LAK on r2SCAN geometries run on amorphous indium gallium zinc oxide with an atomic ratio of In:Ga:Zn = 4:1:1, O atom (bonded to 2 In and 1 Ga; 2.95 Å from the defect) at interstitial H (charge -1; as a hydroxyl; nearest metals In at 2.3 Å, Zn at 2.4 Å, In at 2.6 Å, In at 2.7 Å and In at 3.4 Å) (remark: such values missed their lab check; a learned potential made the glass; it may ionize in a larger cell; metals trap two of the electrons, and in HSE06 such forms are almost never as stable as charge +1; includes a lasting rearrangement of the glass) finished: ¹⁷O quadrupolar coupling constant C_Q = 3.25 MHz
HSE run on oxygen interstitial near the heterointerface of an amorphous Al₂O₃ film on amorphous InGaZnO₄, 0.8 Å into the amorphous InGaZnO4 from interface 1, bonded to 1 O at charge +2, bonded to 1 Al + 1 Ga + 1 Zn at charge -2 (remark: one site in one model) finished: net spin moment of the cell at charge +1 = 1 μ_B, shortest interatomic distance from the O atom to a bonded neighbor, O, charge state +1 = 1.294 Å, IAO partial charge on O (charge state +1) = -0.25 e, Hirshfeld spin population of the most spin-polarized atom, O, charge state +1 = 0.56 μ_B